Calculations on water-induced In–As bond scission in aqueous InCl2(H2O)-AsH2 (a molecular model of InAs) (3 further explicit waters, in pure water, hydrolysis) with LC-ωPBE-D3(BJ)/SMD//B3LYP-D4 (remark: this method missed its lab check; the change with temperature is unreliable; the metal has fewer neighbors than in many solids, so may react far more easily than its film; the metal may hold too few waters; ωB97M-V's barriers on metals are below measured ones) yield a decadic logarithm of the Eyring–Polanyi rate per bond in s⁻¹ at 80 °C in neat water of 1.1 and a decadic logarithm of the Eyring–Polanyi rate per bond in s⁻¹ at 160 °C in neat water of 1.6.
Calculations on Si cluster model SiH(OH)2-SiH3 undergoing Si-Si oxidation by aqueous peroxyacetic acid (3 further explicit waters, etchant at 1 mol/L, multistep oxidation) with LC-ωPBE-D3(BJ)/SMD//B3LYP-D4 (remark: this method missed its lab check; the change with temperature is unreliable) yield a log10 of the pseudo-first-order Eyring rate constant per bond in s⁻¹ at 80 °C and 1 mol/L etchant of -1.4.
Calculations on the reaction in which H2O2 in water oxidizes the germanium–silicon bond of the SiGe model cluster GeF3-SiH3 (3 further explicit waters, etchant at 1 mol/L, multistep oxidation) with LC-ωPBE-D3(BJ)/SMD//B3LYP-D4 (remark: this method missed its lab check; the change with temperature is unreliable; another path, with a much lower barrier, may be taken instead; ωB97M-V's barriers for Ge and SiGe are far above those from measured etch rates) yield a log10 of the pseudo-first-order Eyring rate constant per bond in s⁻¹ at 80 °C and 1 mol/L etchant of 1.7.
With ωB97M-V/C-PCM//B3LYP-D4, we obtain for the aqueous cleavage of the Si-O bond of Si(OH)3-OSiH3 (a cluster model of SiO2) by water (helped by acetic acid) (3 further explicit waters, etchant at 1 mol/L, associative path) (remark: this method missed its lab check; the change with temperature is unreliable) a log10 of the pseudo-first-order Eyring rate constant per bond in s⁻¹ at 80 °C and 1 mol/L etchant of -2.1.
Calculations on the aqueous cleavage of the Si-O bond of Si(OH)3-OB(OH)3⁻ (a cluster model of borosilicate glass) by acid hydrolysis with H3O⁺ (3 further explicit waters, etchant at 1 mol/L, associative path) with r2SCAN-D4/SMD//B3LYP-D4 (remark: this method missed its lab check; the change with temperature is unreliable) yield a log10 of the pseudo-first-order Eyring rate constant per bond in s⁻¹ at 80 °C and 1 mol/L etchant of 3.7 and a log10 of the pseudo-first-order Eyring rate constant per bond in s⁻¹ at 160 °C and 1 mol/L etchant of 5.1.
Calculations on the reaction in which H2O2 in water oxidizes the germanium–sulfur bond of the GeS2 model cluster GeH2(OH)-SGeH3 (3 further explicit waters, etchant at 1 mol/L, multistep oxidation) with ωB97M-V/C-PCM//B3LYP-D4 (remark: this method missed its lab check; the change with temperature is unreliable; leaves out a competing branch in which the oxidant splits; B3LYP-D4 and ωB97M-V disagree, so the saddle may be misplaced; probably too high, as this functional overestimates saddles with a long O-O bond) yield a log10 of the pseudo-first-order Eyring rate constant per bond in s⁻¹ at 80 °C and 1 mol/L etchant of -13.0.
With LC-ωPBE-D3(BJ)/SMD//B3LYP-D4, we obtain for the aqueous cleavage of the Si-P bond of SiH2(OH)-PH2 (a cluster model of phosphorus-doped silicon) by HF2⁻ (3 further explicit waters, etchant at 1 mol/L, associative path) (remark: this method missed its lab check; the change with temperature is unreliable; rough, as its top isn't a saddle) a log10 of the pseudo-first-order Eyring rate constant per bond in s⁻¹ at 80 °C and 1 mol/L etchant of 4.4.
With r2SCAN-D4/SMD//B3LYP-D4, we obtain for water-induced Sc–O bond scission in aqueous Sc(OH)F(H2O)-OSc(OH)2(H2O) (a molecular model of Sc2O3) (3 further explicit waters, in pure water, hydrolysis) (remark: this method missed its lab check; the change with temperature is unreliable; the metal has fewer neighbors than in many solids, so may react far more easily than its film; the metal may hold too few waters; ωB97M-V's barriers on metals are below measured ones; forms with a further bridge, which can be much lower, were left out) a decadic logarithm of the Eyring–Polanyi rate per bond in s⁻¹ at 80 °C in neat water of 7.0 and a decadic logarithm of the Eyring–Polanyi rate per bond in s⁻¹ at 160 °C in neat water of 8.0.
With PBE0-D3(BJ)/SMD//B3LYP-D4, we obtain for the aqueous cleavage of the Zn-O bond of Zn(OH)(H2O)2-OSn(OH)3 (a cluster model of an oxide of In, Ga, Zn or Sn, such as IGZO or ITO) by oxalic acid (3 further explicit waters, etchant at 1 mol/L, a path on which the metal first binds the new group) (remark: this method missed its lab check; the change with temperature is unreliable; the vibrations don't confirm a saddle; the metal has fewer neighbors than in many solids, so may react far more easily than its film; the metal may hold too few waters; ωB97M-V's barriers on metals are below measured ones; forms with a further bridge, which can be much lower, were left out) a log10 of the pseudo-first-order Eyring rate constant per bond in s⁻¹ at 80 °C and 1 mol/L etchant of 7.9.
With ωB97M-V/C-PCM//B3LYP-D4, we obtain for the aqueous cleavage of the Si-O bond of Si(OSiH3)3-OH (a cluster model of SiO2) by HF with HCl (3 further explicit waters, etchant at 1 mol/L, its parts already together, associative path) (remark: this method missed its lab check; the change with temperature is unreliable) a log10 k (Eyring, per bond, k in s⁻¹, 80 °C, 1 M preassociated etchant) of 0.5.
With PBE0-D3(BJ)/SMD//B3LYP-D4, we obtain for splitting of Si(CH3)3–CH3 (a cluster mimicking low-k organosilica) at the Si–C bond by F⁻ in water (3 further explicit waters, etchant at 1 mol/L, direct path with no adduct) (remark: this method missed its lab check; the change with temperature is unreliable; B3LYP-D4 and ωB97M-V disagree, so the saddle may be misplaced) a log10 of the pseudo-first-order Eyring rate constant per bond in s⁻¹ at 80 °C and 1 mol/L etchant of -18.7.
With LC-ωPBE-D3(BJ)/SMD//B3LYP-D4, we obtain for the aqueous cleavage of the In-O bond of In(OH)2(H2O)-OZn(OH)(H2O)2 (a cluster model of an oxide of In, Ga, Zn or Sn, such as IGZO or ITO) by H3PO4 (3 further explicit waters, etchant at 1 mol/L, a path on which the metal first binds the new group) (remark: this method missed its lab check; the change with temperature is unreliable; the metal has fewer neighbors than in many solids, so may react far more easily than its film; the metal may hold too few waters; ωB97M-V's barriers on metals are below measured ones; forms with a further bridge, which can be much lower, were left out) a log10 of the pseudo-first-order Eyring rate constant per bond in s⁻¹ at 80 °C and 1 mol/L etchant of 8.9 and a log10 of the pseudo-first-order Eyring rate constant per bond in s⁻¹ at 160 °C and 1 mol/L etchant of 9.7.
Calculations on the reaction of the F⁻ anion with Si(NH2)3–CH2SiH3 (model compound for SiCN) that cleaves the Si–C linkage in water (3 further explicit waters, etchant at 1 mol/L, associative path) with ωB97M-V/C-PCM//B3LYP-D4 (remark: this method missed its lab check; the change with temperature is unreliable) yield a log10 of the pseudo-first-order Eyring rate constant per bond in s⁻¹ at 80 °C and 1 mol/L etchant of -10.6.
Calculations on HCl attack on an Al(OH)2(H2O)-NHAl(OH)2(H2O) cluster representing AlN with Al–N bond rupture in aqueous medium (3 further explicit waters, etchant at 1 mol/L, its parts already together, a path on which the metal first binds the new group) with DLPNO-CCSD(T)/CBS//B3LYP-D4 plus ωB97M-V/SMD solvation (remark: this method missed its lab check; the change with temperature is unreliable; the metal has fewer neighbors than in many solids, so may react far more easily than its film; the metal may hold too few waters; ωB97M-V's barriers on metals are below measured ones; forms with a further bridge, which can be much lower, were left out) yield a log10 k (Eyring, per bond, k in s⁻¹, 80 °C, 1 M preassociated etchant) of 5.1.
Calculations on the Ge–H oxidation reaction between GeH3-H and H2O2 in water (3 further explicit waters, etchant at 1 mol/L, one-step oxidation) with DLPNO-CCSD(T)/CBS//B3LYP-D4 plus ωB97M-V/SMD solvation (remark: this method missed its lab check; the change with temperature is unreliable; B3LYP-D4 and ωB97M-V disagree, so the saddle may be misplaced; ωB97M-V's barriers for Ge and SiGe are far above those from measured etch rates) yield a log10 of the pseudo-first-order Eyring rate constant per bond in s⁻¹ at 80 °C and 1 mol/L etchant of -8.8.
With r2SCAN-D4/SMD//B3LYP-D4, we obtain for the aqueous cleavage of the Si-O bond of SiF3-OSi(CH3)3 (a cluster model of a silylated oxide or low-k film) by H3PO4 (3 further explicit waters, etchant at 1 mol/L, associative path) (remark: this method missed its lab check; the change with temperature is unreliable) a log10 of the pseudo-first-order Eyring rate constant per bond in s⁻¹ at 80 °C and 1 mol/L etchant of 3.6 and a log10 of the pseudo-first-order Eyring rate constant per bond in s⁻¹ at 160 °C and 1 mol/L etchant of 3.2.
Calculations on the aqueous cleavage of the Si-O bond of Si(CH3)2(CH2OC(O)(C(CH3)(=CH2)))-OCH2CH3 by OH⁻ (3 further explicit waters, etchant at 1 mol/L, associative path) with ωB97M-V/C-PCM//B3LYP-D4 (remark: this method missed its lab check; the change with temperature is unreliable) yield a log10 of the pseudo-first-order Eyring rate constant per bond in s⁻¹ at 80 °C and 1 mol/L etchant of 2.4.
Calculations on the Si–N bond-breaking reaction between H2F3⁻ and a cluster mimicking silicon nitride (Si(NH2)3-N(SiH3)2) under aqueous conditions (3 further explicit waters, etchant at 1 mol/L, associative path) with ωB97M-V/C-PCM//B3LYP-D4 (remark: this method missed its lab check; the change with temperature is unreliable; probably overstates the barrier, as another protonated group would leave first; ωB97M-V's Si-N barriers are far below those from measured etch rates) yield a log10 of the pseudo-first-order Eyring rate constant per bond in s⁻¹ at 80 °C and 1 mol/L etchant of 1.0.
Calculations on the aqueous cleavage of the Si-O bond of Si(OH)3-OSi(OH)3 (a cluster model of SiO2) by water (3 further explicit waters, in pure water, associative path) with LC-ωPBE-D3(BJ)/SMD//B3LYP-D4 (remark: this method missed its lab check; the change with temperature is unreliable) yield a decadic logarithm of the Eyring–Polanyi rate per bond in s⁻¹ at 80 °C in neat water of -0.5 and a decadic logarithm of the Eyring–Polanyi rate per bond in s⁻¹ at 160 °C in neat water of 0.1.
Calculations on Si-Si oxidation in the Si(OH)3-SiH3 silicon cluster model by H2O2(aq) (1 further explicit water, etchant at 1 mol/L, multistep oxidation) with DLPNO-CCSD(T)/CBS//B3LYP-D4 plus ωB97M-V/SMD solvation (remark: this method missed its lab check; the change with temperature is unreliable) yield a log10 of the pseudo-first-order Eyring rate constant per bond in s⁻¹ at 80 °C and 1 mol/L etchant of -5.9.
Calculations on Hf–O bond rupture upon OH⁻ attack on the Hf-silicate model compound Hf(OH)3-OSi(OH)3 in aqueous media (3 further explicit waters, etchant at 1 mol/L, hydrolysis) with ωB97M-V/C-PCM//B3LYP-D4 (remark: this method missed its lab check; the change with temperature is unreliable; the metal has fewer neighbors than in many solids, so may react far more easily than its film; the metal may hold too few waters; ωB97M-V's barriers on metals are below measured ones; forms with a further bridge, which can be much lower, were left out) yield a log10 of the pseudo-first-order Eyring rate constant per bond in s⁻¹ at 80 °C and 1 mol/L etchant of 3.2.
Calculations on Si-Si scission by OH⁻(aq) (Si model cluster: SiH(SiH3)(OH)-SiH3) (3 further explicit waters, etchant at 1 mol/L, associative path) with PBE0-D3(BJ)/SMD//B3LYP-D4 (remark: this method missed its lab check; the change with temperature is unreliable) yield a log10 of the pseudo-first-order Eyring rate constant per bond in s⁻¹ at 80 °C and 1 mol/L etchant of 4.3.
With LC-ωPBE-D3(BJ)/SMD//B3LYP-D4, we obtain for the aqueous cleavage of the Si-N bond of SiF3-NHSiH3 (a cluster model of silicon nitride) by HF with HCl (3 further explicit waters, etchant at 1 mol/L, its parts already together, associative path) (remark: this method missed its lab check; the change with temperature is unreliable; ωB97M-V's Si-N barriers are far below those from measured etch rates) a log10 k (Eyring, per bond, k in s⁻¹, 80 °C, 1 M preassociated etchant) of 3.1.
Calculations on the reaction Si(SiH3)2(OH)-SiH3 + H2O (Si-Si cleavage, aqueous, Si cluster model) (2 further explicit waters, in pure water, direct path with no adduct) with DLPNO-CCSD(T)/CBS//B3LYP-D4 plus ωB97M-V/SMD solvation (remark: this method missed its lab check; the change with temperature is unreliable) yield a decadic logarithm of the Eyring–Polanyi rate per bond in s⁻¹ at 80 °C in neat water of -8.9 and a decadic logarithm of the Eyring–Polanyi rate per bond in s⁻¹ at 160 °C in neat water of -6.6.